| Crystal | Symmetry | System | experimental value | Theory | Remark | Result |
|---|---|---|---|---|---|---|
| C6H11NO2 | Pna21 | - | - | r²SCAN+D3(BJ) | - | hole conductivity effective mass (directional harmonic mean) 2.083 m_e |
| Sr2Hf2ZrO8 | C2/m | - | - | PBEsol | - | hole conductivity effective mass (directional harmonic mean) 2.395 m_e |
| LaRhH6 | R-3m | - | - | r²SCAN+rVV10 | - | hole conductivity effective mass (directional harmonic mean) 0.420 m_e |
| ZnCd3Se4 | No. 215 | cell parameters taken from Cd3ZnS4 | - | PBEsol+D3 | - | hole conductivity effective mass (directional harmonic mean) 0.191 m_e |
| C10H10O4Te2 | No. 2 | - | - | SG4 | - | hole conductivity effective mass (directional harmonic mean) 1.298 m_e |
| Cs2SiH6 | No. 225 | +1% uniaxial deformation along [001] | - | GAM | doubtful | hole conductivity effective mass (directional harmonic mean) 1.956 m_e |
| BiSbOSe2 | No. 36 | - | - | PBEsol | - | hole conductivity effective mass (directional harmonic mean) 0.457 m_e |
| Y4CaSrO8 | No. 216 | - | - | MS1 | - | hole conductivity effective mass (directional harmonic mean) 1.646 m_e |
| AlAg2NaF6 | No. 225 | at 4.5 GPa | - | LDA | - | hole conductivity effective mass (directional harmonic mean) 3.175 m_e |
| scheelite-type yttrium orthovanadate | - | -3% uniaxial deformation along [001] | - | HSE06 | doubtful | hole conductivity effective mass (directional harmonic mean) 2.342 m_e |
| C26H18Se2 | No. 2 | at 2 GPa | - | r²SCAN+D3(BJ) | doubtful | hole conductivity effective mass (directional harmonic mean) 2.888 m_e |
| C6H8O4 | P1 | at 4 GPa | - | rVV10 | doubtful | hole conductivity effective mass (directional harmonic mean) 4.167 m_e |
| C3H12GaN | R3m | - | - | SCAN+rVV10 | - | hole conductivity effective mass (directional harmonic mean) 1.889 m_e |
| LiLa2NbO6 | R3 | - | - | PBEsol | - | hole conductivity effective mass (directional harmonic mean) 1.435 m_e |
| CuInS2 | No. 166 | - | CuInS2 (roquesite, I-42d): hole mass 1.3 m_e (Hall effect) | mBEEF | doubtful | hole conductivity effective mass (directional harmonic mean) 0.820 m_e |
| ScAgSn2Se4 | P-1 | P-1 order | - | PBEsol | doubtful: the gap is so narrow that the bands may be inverted | hole conductivity effective mass (directional harmonic mean) 0.232 m_e |
| PbAg2GeO4 | I222 | at 16 GPa | - | SCAN | - | hole conductivity effective mass (directional harmonic mean) 0.781 m_e |
| Li4B4TeSSe6 | No. 1 | - | - | BEEF-vdW | - | hole conductivity effective mass (directional harmonic mean) 0.408 m_e |
| B2Al4As5P | No. 156 | - | - | r2SCAN | - | hole conductivity effective mass (directional harmonic mean) 0.279 m_e; G_VRH 54.10 GPa; Young's modulus E in the Hill approximation 134.7 GPa; elastic modulus C11 157.9 GPa; elastic modulus C12 48.86 GPa |
| monoclinic CaGe2O5 | - | at 4 GPa | - | MVS | - | hole conductivity effective mass (directional harmonic mean) 2.627 m_e |
| Ge2Sn2STe3 | No. 99 | - | - | LDA (VWN) | doubtful: the gap is so narrow that the bands may be inverted | hole conductivity effective mass (directional harmonic mean) 0.108 m_e |
| C10H6B2F4N4 | No. 12 | at 6 GPa | - | LDA | doubtful | hole conductivity effective mass (directional harmonic mean) 3.945 m_e |
| LiCs2NF6 | No. 225 | at 6 GPa | - | GLLB-SC | doubtful | hole conductivity effective mass (directional harmonic mean) 5.991 m_e |
| C9H9ClN2O2 | P-1 | +2.4% biaxial strain in the (001) plane | - | rVV10 | - | hole conductivity effective mass (directional harmonic mean) 2.791 m_e; strain energy Es 0.592 meV atom⁻¹; half-trace of the in-plane stress tensor (compression negative) 0.411 GPa |
| indium selenoiodide (InSeI) | No. 156 | - | - | WC | - | hole conductivity effective mass (directional harmonic mean) 0.589 m_e |
| scheelite gadolinium niobate | - | - | - | r2SCAN | - | hole conductivity effective mass (directional harmonic mean) 1.974 m_e; highest spin moment of any atom 6.750 Bohr magnetons |
| HgTl2PbBr4 | C2/m | -0.5% biaxial strain in the (100) plane | - | r2SCAN | - | hole conductivity effective mass (directional harmonic mean) 0.532 m_e; strain energy Es 0.127 meV atom⁻¹; half-trace of the in-plane stress tensor (compression negative) -0.113 GPa |
| Mg3Ga2O6 | R3m | on the lattice of Mg3In2O6 | - | HSEsol | doubtful | hole conductivity effective mass (directional harmonic mean) 2.776 m_e |
| Cs4Ag2PAs | Amm2 | +1.6% biaxial strain in the (100) plane | - | r2SCAN | - | hole conductivity effective mass (directional harmonic mean) 1.288 m_e; strain energy Es 1.718 meV atom⁻¹; half-trace of the in-plane stress tensor (compression negative) 0.495 GPa |
| C12H16CdN2S8 | No. 12 | - | - | rVV10 | doubtful | hole conductivity effective mass (directional harmonic mean) 2.501 m_e |
| Ca5Te4Se | C2/m | - | - | LDA | - | hole conductivity effective mass (directional harmonic mean) 0.334 m_e |
| C6H9N3S2 | No. 4 | ε_biax = -1.5% in the (001) plane | - | OFR2 | doubtful | hole conductivity effective mass (directional harmonic mean) 3.789 m_e |